{"compound": "VTe2I2", "space_group": "C2/m", "system": "(100) surface", "method": "r2SCAN+D4", "surface energy [J m⁻²]": 0.15}